DFT results

TiGe₃ (Cmcm, No. 63) | DFT-r2SCAN | D(E) averaged from about 0.2 eV below to about 0.2 eV above E_F 0.341 states/eV per atom | modulus of rigidity (Hill average) 66.40 GPa | VRH-averaged elastic modulus E 164.3 GPa | Poisson's ratio (Hill) 0.237 | aggregate compressional wave velocity V_P 5.410 km s⁻¹ | polycrystalline shear wave velocity 3.176 km s⁻¹
TiCo₇ (P-6m2, No. 187), (0001) biaxial strain, ε = +1.5% | DFT-r2SCAN (remark: doubtful) | D(E) averaged from about 0.2 eV below to about 0.2 eV above E_F 0.904 states/eV per atom | spin polarization near E_F -71.72 % | largest local spin magnetic moment μ_spin 1.860 μB | strain energy per atom 5.333 meV/atom | average of the two in-plane principal stresses (tension taken as positive) 5.391 GPa
Ni₂Cu₄Al (R3m, No. 160), (0001) biaxial strain, ε = -2.4% | HSE03 | D(E) averaged from about 0.2 eV below to about 0.2 eV above E_F 0.305 states/eV per atom | largest local spin magnetic moment μ_spin 1.063 μB
1T-PdSe2 (P-3m1) | r2SCAN+D3(BJ) | D(E) averaged from about 0.2 eV below to about 0.2 eV above E_F 0.378 states/eV per atom | average Fermi velocity 5.370 10⁵ m/s | modulus of rigidity (Hill average) 24.02 GPa | VRH-averaged elastic modulus E 63.93 GPa | elastic stiffness constant C11 147.5 GPa | elastic stiffness constant C12 58.85 GPa
orthorhombic tungsten monoboride, +0.8% strain applied along the [010] axis | HISS+SOC | D(E) averaged from about 0.2 eV below to about 0.2 eV above E_F 0.322 states/eV per atom | average Fermi velocity 7.673 10⁵ m/s | strain energy per atom 0.761 meV/atom | uniaxial stress (+ tensile, − compressive) 3.169 GPa
monoclinic NiCo₂Se₄ | BEEF-vdW | D(E) averaged from about 0.2 eV below to about 0.2 eV above E_F 0.673 states/eV per atom
Sc₂Hf₂CoIrCu₂ (P-4m2, No. 115), (100) biaxial strain, ε = +3% | DFT-r2SCAN | D(E) averaged from about 0.2 eV below to about 0.2 eV above E_F 0.689 states/eV per atom | strain energy per atom 18.84 meV/atom | average of the two in-plane principal stresses (tension taken as positive) 5.846 GPa
SnMoSSe₃ (Pm, No. 6) | DFT-HSE06 | D(E) averaged from about 0.2 eV below to about 0.2 eV above E_F 0.136 states/eV per atom
IrPt₅ (C2/m, No. 12), external pressure of 12 GPa | DFT-HSE06 | D(E) averaged from about 0.2 eV below to about 0.2 eV above E_F 0.984 states/eV per atom
Ta₅Mn₄Ni (P4/mmm, No. 123), (001) biaxial strain, ε = +1% | vdW-DF-C09 | D(E) averaged from about 0.2 eV below to about 0.2 eV above E_F 0.623 states/eV per atom
Ti5In4Ga (P4/mmm), +3% uniaxial strain along [110] | DFT-PBEsol | D(E) averaged from about 0.2 eV below to about 0.2 eV above E_F 0.832 states/eV per atom | strain energy per atom 5.578 meV/atom | uniaxial stress (+ tensile, − compressive) 3.495 GPa
NbSi (Cmmm) | DFT-r2SCAN | D(E) averaged from about 0.2 eV below to about 0.2 eV above E_F 0.477 states/eV per atom | average Fermi velocity 7.912 10⁵ m/s | modulus of rigidity (Hill average) 84.93 GPa | VRH-averaged elastic modulus E 218.9 GPa | Poisson's ratio (Hill) 0.289 | aggregate compressional wave velocity V_P 6.678 km s⁻¹
WAu₃ (P6₃/mmc, No. 194) | DFT (LDA) | D(E) averaged from about 0.2 eV below to about 0.2 eV above E_F 0.896 states/eV per atom
AlAg₃Cu₄ (Pmm2, No. 25) | DFT-r2SCAN | D(E) averaged from about 0.2 eV below to about 0.2 eV above E_F 0.259 states/eV per atom
Cd₂Si (Fm-3m, No. 225) | DFT-r2SCAN | D(E) averaged from about 0.2 eV below to about 0.2 eV above E_F 0.194 states/eV per atom | average Fermi velocity 9.108 10⁵ m/s
CoAl₂ (Fm-3m, No. 225) | LDA (VWN) | D(E) averaged from about 0.2 eV below to about 0.2 eV above E_F 0.620 states/eV per atom | average Fermi velocity 5.724 10⁵ m/s
Zr₆WPd (I4/mmm, No. 139) | DFT-r2SCAN | D(E) averaged from about 0.2 eV below to about 0.2 eV above E_F 1.123 states/eV per atom | modulus of rigidity (Hill average) 41.63 GPa | VRH-averaged elastic modulus E 111.3 GPa | elastic stiffness constant C11 170.2 GPa | elastic stiffness constant C12 92.75 GPa | elastic stiffness constant C13 89.88 GPa
TiRhPdGa (F-43m, No. 216), fixed MnRhPdGa cell | PBEsol+SOC | D(E) averaged from about 0.2 eV below to about 0.2 eV above E_F 0.860 states/eV per atom
ordered Sn₀.₅Si₀.₅P (I-42d, No. 122), fixed ZnSiP₂ cell | DFT-PBEsol | D(E) averaged from about 0.2 eV below to about 0.2 eV above E_F 0.577 states/eV per atom
Hf3ZrFe4 (P4/mmm), +2.25% shear strain between [110] and [001] | DFT-PBEsol | D(E) averaged from about 0.2 eV below to about 0.2 eV above E_F 0.460 states/eV per atom | strain energy per atom 1.414 meV/atom | shear stress 1.373 GPa
Zr5Te4 (I4/m), -1.6% biaxial strain in the (001) plane | DFT-r2SCAN | D(E) averaged from about 0.2 eV below to about 0.2 eV above E_F 0.550 states/eV per atom | strain energy per atom 5.642 meV/atom | average of the two in-plane principal stresses (tension taken as positive) -2.297 GPa
ZnLa₂C₂ (I4/mmm, No. 139) | OFR2 | D(E) averaged from about 0.2 eV below to about 0.2 eV above E_F 0.311 states/eV per atom
Co₂Ni₃ (Immm, No. 71), fixed Rh₂Ni₃ cell | DFT-r2SCAN | D(E) averaged from about 0.2 eV below to about 0.2 eV above E_F 0.874 states/eV per atom | spin polarization near E_F -68.71 % | largest local spin magnetic moment μ_spin 2.051 μB
Ag₃In₂Sn₂ (I4mm, No. 107), (001) biaxial strain, ε = +1% | SCAN | D(E) averaged from about 0.2 eV below to about 0.2 eV above E_F 0.301 states/eV per atom